Calculations on CaAu6Sn2 (P4/mmm) with DFT-r2SCAN yield a colour CIELAB (L*) of 84, a colour CIELAB (a*) of -2, a colour CIELAB (b*) of 0.00 and a colour CIELAB (C*) of 2. With DFT-r2SCAN, we obtain for Ti2Pd2Au (Cmcm) a colour CIELAB (L*) of 75, a colour CIELAB (a*) of -1, a colour CIELAB (b*) of 2 and a colour CIELAB (C*) of 2. With DFT-r2SCAN, we obtain for cubic NiP2 (Pa-3) a colour CIELAB (L*) of 80, a colour CIELAB (a*) of -1, a colour CIELAB (b*) of -1 and a colour CIELAB (C*) of 2. Calculations on Y2InB2 (Cmmm) with DFT-r2SCAN yield a colour CIELAB (L*) of 77, a colour CIELAB (a*) of 2, a colour CIELAB (b*) of 3 and a colour CIELAB (C*) of 4. Calculations on Mo2RhPd (P4/mmm) with DFT-r2SCAN yield a colour CIELAB (L*) of 85, a colour CIELAB (a*) of -1, a colour CIELAB (b*) of 1 and a colour CIELAB (C*) of 1. Calculations on Ni6AlSi (P4/mmm) with DFT-r2SCAN yield a colour CIELAB (L*) of 83, a colour CIELAB (a*) of 0.00, a colour CIELAB (b*) of 5 and a colour CIELAB (C*) of 5. Calculations on Zn6Ga12Al (R-3) with DFT-r2SCAN yield a colour CIELAB (L*) of 93, a colour CIELAB (a*) of -1, a colour CIELAB (b*) of 2 and a colour CIELAB (C*) of 2. Calculations on ScGeO (P4/nmm) with DFT-r2SCAN yield a colour CIELAB (L*) of 81, a colour CIELAB (a*) of -1, a colour CIELAB (b*) of -1 and a colour CIELAB (C*) of 1. Calculations on Sc2NiPt (P4/mmm) with DFT-r2SCAN yield a colour CIELAB (L*) of 69, a colour CIELAB (a*) of 3, a colour CIELAB (b*) of 13 and a colour CIELAB (C*) of 13. Calculations on MoNiP2 (P63/mmc) with DFT-r2SCAN yield a colour CIELAB (L*) of 75, a colour CIELAB (a*) of 2, a colour CIELAB (b*) of -2 and a colour CIELAB (C*) of 3. Calculations on Pd3Au2Zn4 (C2/m) with DFT-r2SCAN yield a colour CIELAB (L*) of 84, a colour CIELAB (a*) of 2, a colour CIELAB (b*) of 17 and a colour CIELAB (C*) of 17. Calculations on Ca2Pd3Ga4Ge (P-4m2) with DFT-r2SCAN yield a colour CIELAB (L*) of 83, a colour CIELAB (a*) of -1, a colour CIELAB (b*) of 7 and a colour CIELAB (C*) of 7. With DFT-r2SCAN, we obtain for Y4In2O (I4/mmm) a colour CIELAB (L*) of 73, a colour CIELAB (a*) of 6, a colour CIELAB (b*) of 3 and a colour CIELAB (C*) of 6. Calculations on Sr2Pt4InBi3 (P-4m2) with r2SCAN+rVV10 yield a colour CIELAB (L*) of 77, a colour CIELAB (a*) of 1, a colour CIELAB (b*) of 12 and a colour CIELAB (C*) of 12. With DFT-r2SCAN, we obtain for Sc2SiP (Cmcm) a colour CIELAB (L*) of 72, a colour CIELAB (a*) of -2, a colour CIELAB (b*) of 0.00 and a colour CIELAB (C*) of 2. Calculations on IrZn4 (I4/m) with DFT-r2SCAN yield a colour CIELAB (L*) of 78, a colour CIELAB (a*) of 0.00, a colour CIELAB (b*) of 1 and a colour CIELAB (C*) of 1.